Computed values

compound, space group, system, functional, remark, result
TiSi2C3, "P3m1, trigonal", pressurized to 20 GPa, r²SCAN, -, density of states within about 0.2 eV of the Fermi level 0.275 states/eV per atom
TaSiAs, "P4/nmm, tetragonal", "(001) biaxial strain, ε = +0.5%", r²SCAN, -, "density of states within about 0.2 eV of the Fermi level 0.252 states/eV per atom; energy relative to the unstrained cell 0.894 meV/atom; mean in-plane stress, positive in tension 1.734 GPa"
CdSnN2, "R3m, rhombohedral", -, r²SCAN+rVV10, -, density of states within about 0.2 eV of the Fermi level 0.144 states/eV per atom
Zr2TaNbS4Se4, -, "sheet, +1.5% biaxial strain in its plane", GGA-PBEsol, doubtful, density of states within about 0.2 eV of the Fermi level 0.483 states/eV per atom
MnFeNi2, "I-4m2, tetragonal", "(001) biaxial strain, ε = +3.6%", GGA-PBEsol, not the ground state, "density of states within about 0.2 eV of the Fermi level 0.946 states/eV per atom; mean Fermi velocity 2.182 10⁵ m/s; spin polarisation near the Fermi level -19.01 %; largest spin moment on one atom 3.125 μB; energy relative to the unstrained cell 15.51 meV/atom; mean in-plane stress, positive in tension 5.437 GPa"
InC, "P63mc, hexagonal", with the lattice vectors of InN, LAK, -, density of states within about 0.2 eV of the Fermi level 0.786 states/eV per atom; mean Fermi velocity 4.309 10⁵ m/s
AgAu2In, "F-43m, cubic", -, RPBE, -, density of states within about 0.2 eV of the Fermi level 0.291 states/eV per atom; mean Fermi velocity 12.52 10⁵ m/s
AuAgCu2, "P4/mmm, tetragonal", -, GGA-PBE, doubtful: it relaxed to a cell whose proportions differ from the given one's by over 8%, density of states within about 0.2 eV of the Fermi level 0.259 states/eV per atom; mean Fermi velocity 10.70 10⁵ m/s
InGaNAs, "R3m, rhombohedral", "(0001) biaxial strain, ε = -3%", SCAN, -, density of states within about 0.2 eV of the Fermi level 0.112 states/eV per atom
PtPdSi2, "Pmn21, orthorhombic", +1.2% strain applied along the [100] axis, r²SCAN, -, density of states within about 0.2 eV of the Fermi level 0.210 states/eV per atom
CoMg2, "P-3m1, trigonal", -, GGA-PBEsol, -, density of states within about 0.2 eV of the Fermi level 0.810 states/eV per atom; mean Fermi velocity 3.157 10⁵ m/s; spin polarisation near the Fermi level -52.38 %; largest spin moment on one atom 1.337 μB
SrCu2N2, "P2/m, monoclinic", "(010) biaxial strain, ε = -0.75%", r²SCAN+D3(BJ), -, density of states within about 0.2 eV of the Fermi level 0.638 states/eV per atom
layered perovskite Sr2RuO4, "I4/mmm, tetragonal", "(100) plane strained biaxially by +3%, remaining dimensions unchanged", GGA-PBE, -, "density of states within about 0.2 eV of the Fermi level 0.502 states/eV per atom; spin polarisation near the Fermi level 13.59 %; mean in-plane stress, positive in tension 7.270 GPa"
PbTiGe2, "Pmm2, orthorhombic", with the lattice vectors of PbSiGe2, GGA-PBE, -, density of states within about 0.2 eV of the Fermi level 0.601 states/eV per atom; mean Fermi velocity 2.592 10⁵ m/s
Hg2H, "P-3m1, trigonal", with the lattice vectors of Ag2H, PBE+D3, -, density of states within about 0.2 eV of the Fermi level 0.309 states/eV per atom; mean Fermi velocity 11.14 10⁵ m/s
nisbite (NiSb2), -, "(010) biaxial strain, ε = -1.5%", r²SCAN, -, "density of states within about 0.2 eV of the Fermi level 0.382 states/eV per atom; energy relative to the unstrained cell 6.523 meV/atom; mean in-plane stress, positive in tension -3.224 GPa"